Simulation summary

With PBEsol, we obtain for Ti$_{3}$PtB$_{4}$ (Pmmm) a formation enthalpy of -1.0 eV/atom. With r2SCAN, we obtain for TaW2Ti4Mo2 (C2/m) a formation enthalpy of 0.0 eV/atom. With mBEEF, we obtain for PbCd$_{2}$SnTe$_{4}$ (Pmmm) a formation enthalpy of -0.3 eV/atom. Calculations on HfTaW$_{2}$Ge$_{2}$ (P4mm) with PET-OMAD-S (machine-learned potential) yield a formation enthalpy of -0.3 eV/atom. With r2SCAN, we obtain for La$_{6}$Sn$_{3}$Se$_{2}$ (I4/mmm) a formation enthalpy of -1.1 eV/atom. With r2SCAN, we obtain for RaSrSTe (R3m) a formation enthalpy of -2.1 eV/atom. Calculations on BeCu2PbTe4 (Ama2) with SevenNet-0 (machine-learned potential) yield a formation enthalpy of -0.2 eV/atom. Calculations on Au$_{6}$ZnGa (P-6m2) with RPA@r2SCAN yield a formation enthalpy of -0.1 eV/atom. With MACE-MPA-0 (machine-learned potential), we obtain for CdSnS$_{2}$ (Amm2) (remark: doubtful: it includes the strain energy of another functional's geometry) a formation enthalpy of -0.4 eV/atom. Calculations on Hf$_{4}$AuHgC$_{2}$ (P-6m2) with TM yield a formation enthalpy of -0.7 eV/atom. Calculations on InAsSTe$_{2}$ (Imm2) with MACE-MPA-0 (machine-learned potential) yield a formation enthalpy of -0.1 eV/atom. With PET-OMat-S (machine-learned potential), we obtain for Co$_{2}$AgCu$_{2}$ (I4mm) a formation enthalpy of 0.2 eV/atom. Calculations on In4AlN3P2 (Cm) with r2SCAN+SOC (remark: doubtful: it includes the strain energy of another functional's geometry) yield a formation enthalpy of -0.3 eV/atom. With PBEsol, we obtain for Al2SSeTe (P1) (P1 order with 52% unlike pairs) (remark: doubtful: it relaxed to a cell whose proportions differ from the given one's by over 8%) a formation enthalpy of -0.7 eV/atom. With RPA@r2SCAN, we obtain for CClSb (I4mm) a formation enthalpy of 1.1 eV/atom. Calculations on SnMoS$_{2}$Se$_{2}$ (C2/m) with HSE06 (remark: doubtful: it includes the strain energy of another functional's geometry) yield a formation enthalpy of -0.3 eV/atom.